DFT results

Formula & System & Method & Remark & Result \\
\hline
atomic Cl adsorbed on Al-terminated Al3Ti(110) precovered with 11.4 Cl per nm² & in-plane cell area 1.4 nm² & rev-vdW-DF2 & the surface itself rearranges; the layer rearranges into a lower form than its reference; an adsorbed state may be short-lived; may include a further rebuilding of the surface & nearest surface Al distance from adsorbate Cl 2.38 Å \\
BCl3(ads) on bare α-phase Al2O3(1-102) & intact molecule, surface coverage 0.82 nm^-2 & r2SCAN+rVV10 & - & minimum Cl-Al distance between adsorbate Cl and surface Al 2.36 Å; minimum B-O distance between adsorbate B and surface O 1.42 Å; largest-magnitude change in B-Cl bond length on adsorption (signed) 0.211 Å \\